Calculated properties

| Crystal | Space group | Case | Functional | Remark | Substitution energy [eV] |
|---|---|---|---|---|---|
| TiGeSi | Fdd2 | Al-on-Si substitution, substituted fraction x = 1/12 | PET-OMAD-S (machine-learned potential) | - | 0.4 |
| Mg2SSe | R3m | Sb substituting for Mg (next to 3 S and 1 Se), 1 in 14 | r²SCAN | - | 4.3 |
| A15 V3Co | - | Mn-on-Co substitution, substituted fraction x = 1/8 | PBE | - | 0.1 |
| MnTaSe2Te2 | P-6m2 | Pb-on-Mn substitution, substituted fraction x = 1/4 | rVV10 | not the ground state | 1.8 |
| Sn2Si3Ge5 | Cm | As-on-Ge substitution (site 2 of 5), substituted fraction x = 1/15 | r²SCAN | doubtful | 0.4 |
| Ge7Si5 | R3 | As-on-Si substitution (site 1 of 5), substituted fraction x = 1/10 | r²SCAN | - | 0.6 |
| K2TaNbO6 | Fm-3m | Ca substituting for K, 1 in 6 | PBE | - | -1.8 |
| CdHg2Te3 | C2 | Cu-on-Hg substitution, substituted fraction x = 1/8 | PBE | - | 0.8 |
| BaPbSSe | R3m | Ca-on-Ba substitution, substituted fraction x = 1/7 | WC | doubtful: it includes the strain energy of another functional's geometry | 0.0 |
| NbMoS2Se2 | P3m1 | Sb-on-Mo substitution, substituted fraction x = 1/4 | PET-OMAD-S (machine-learned potential) | doubtful: it includes the strain energy of another functional's geometry | 4.4 |
| Sn2PtS4Se2 | P3m1 | Te-on-Se substitution (next to 3 Pt), substituted fraction x = 1/8 | PBE+D3(BJ) | doubtful | 0.2 |
| Ti5NbN6 | P-3m1 | Zr-on-Nb substitution, substituted fraction x = 1/4 | r²SCAN | - | -1.3 |
| Li2GaPTe | P4/mmm | Se-on-P substitution, substituted fraction x = 1/5 | MACE-MPA-0 (machine-learned potential) | - | -1.1 |
| gallium(III) phosphide (GaP) | R3m | Sn-on-Ga substitution, 1-in-16 doping, with +1.6% equibiaxial strain parallel to (111) | PET-OMAD-S (machine-learned potential) | - | 0.6 |
| tetragonal zirconium oxide | - | H-on-O substitution, substituted fraction x = 1/16 | PBEsol | - | 5.5 |
| InGa3Se4 | P3m1 | Te substituting for Se (site 4 of 4), 1 in 16 | r²SCAN+D3(BJ) | - | 0.6 |